Calculated properties

We ran r²SCAN on the 36 In atoms in amorphous In-Ga-Zn oxide (In:Ga:Zn = 3:2:1) (defect-free, quenched sample 1) (remark: not checked against measurements; a learned potential made the glass) and found that its mean initial-state In 1s binding-energy shift (of the 17 bonded to 5 O, relative to the mean of all) is 0.08 eV and its mean initial-state In 1s binding-energy shift (of the 19 bonded to 6 O, relative to the mean of all) is -0.07 eV.
When the 24 In atoms in amorphous InGaZnO4 of low density (5.24 g/cm³) (defect-free, quenched sample 5) is calculated with r²SCAN (remark: not checked against measurements; a learned potential made the glass), the mean initial-state In 1s binding-energy shift (of the 17 bonded to 5 O, relative to the mean of all) is 0.00 eV and the mean initial-state In 1s binding-energy shift (of the 6 bonded to 6 O, relative to the mean of all) is -0.06 eV.
We ran r²SCAN on the 28 In atoms in non-crystalline In–Ga–Zn oxide with [In]:[Ga]:[Zn] = 2:2:1 (non-defective cell, melt-quench realization 5) (remark: not checked against measurements; a learned potential made the glass) and found that its mean initial-state In 1s binding-energy shift (of the 16 bonded to 5 O, relative to the mean of all) is 0.12 eV and its mean initial-state In 1s binding-energy shift (of the 12 bonded to 6 O, relative to the mean of all) is -0.16 eV.
When the 7 In atoms in non-crystalline In–Ga–Zn oxide with [In]:[Ga]:[Zn] = 1:3:6 (non-defective cell, melt-quench realization 4) is calculated with r²SCAN (remark: not checked against measurements; a learned potential made the glass), the mean initial-state In 1s binding-energy shift (of the 3 bonded to 5 O, relative to the mean of all) is -0.05 eV and the mean initial-state In 1s binding-energy shift (of the 4 bonded to 6 O, relative to the mean of all) is 0.04 eV.
When the 18 In atoms in amorphous InZnO_x (In/Zn = 1/3) (non-defective cell, melt-quench realization 2) is calculated with r²SCAN (remark: not checked against measurements; a learned potential made the glass), the mean initial-state In 1s binding-energy shift (of the 10 bonded to 5 O, relative to the mean of all) is 0.03 eV and the mean initial-state In 1s binding-energy shift (of the 8 bonded to 6 O, relative to the mean of all) is -0.04 eV.
When the 24 In atoms in amorphous InZnO_x (In/Zn = 1/2) (non-defective cell, melt-quench realization 1) is calculated with r²SCAN (remark: not checked against measurements; a learned potential made the glass), the mean initial-state In 1s binding-energy shift (of the 13 bonded to 5 O, relative to the mean of all) is 0.05 eV and the mean initial-state In 1s binding-energy shift (of the 11 bonded to 6 O, relative to the mean of all) is -0.06 eV.
We ran r²SCAN on the 18 In atoms in amorphous In-Ga-Zn oxide (In:Ga:Zn = 1:2:1) (defect-free, quenched sample 3) (remark: not checked against measurements; a learned potential made the glass) and found that its mean initial-state In 1s binding-energy shift (of the 7 bonded to 5 O, relative to the mean of all) is 0.09 eV and its mean initial-state In 1s binding-energy shift (of the 11 bonded to 6 O, relative to the mean of all) is -0.06 eV.
We ran r²SCAN on the 36 In atoms in non-crystalline In–Ga–Zn oxide with [In]:[Ga]:[Zn] = 2:1:1 (non-defective cell, melt-quench realization 2) (remark: not checked against measurements; a learned potential made the glass) and found that its mean initial-state In 1s binding-energy shift (of the 16 bonded to 5 O, relative to the mean of all) is 0.15 eV and its mean initial-state In 1s binding-energy shift (of the 18 bonded to 6 O, relative to the mean of all) is -0.14 eV.
We ran r²SCAN on the 60 In atoms in amorphous In-Zn oxide (In:Zn = 5:1) (defect-free, quenched sample 1) (remark: not checked against measurements; a learned potential made the glass) and found that its mean initial-state In 1s binding-energy shift (of the 3 bonded to 4 O, relative to the mean of all) is 0.03 eV, its mean initial-state In 1s binding-energy shift (of the 19 bonded to 5 O, relative to the mean of all) is 0.12 eV and its mean initial-state In 1s binding-energy shift (of the 38 bonded to 6 O, relative to the mean of all) is -0.06 eV.
When the 36 In atoms in non-crystalline In–Ga–Zn oxide with [In]:[Ga]:[Zn] = 3:1:2 (non-defective cell, melt-quench realization 6) is calculated with r²SCAN (remark: not checked against measurements; a learned potential made the glass), the mean initial-state In 1s binding-energy shift (of the 17 bonded to 5 O, relative to the mean of all) is 0.12 eV and the mean initial-state In 1s binding-energy shift (of the 18 bonded to 6 O, relative to the mean of all) is -0.12 eV.
When the 42 In atoms in non-crystalline In–Ga–Zn oxide with [In]:[Ga]:[Zn] = 3:1:1 (non-defective cell, melt-quench realization 3) is calculated with r²SCAN (remark: not checked against measurements; a learned potential made the glass), the mean initial-state In 1s binding-energy shift (of the 18 bonded to 5 O, relative to the mean of all) is 0.08 eV and the mean initial-state In 1s binding-energy shift (of the 23 bonded to 6 O, relative to the mean of all) is -0.06 eV.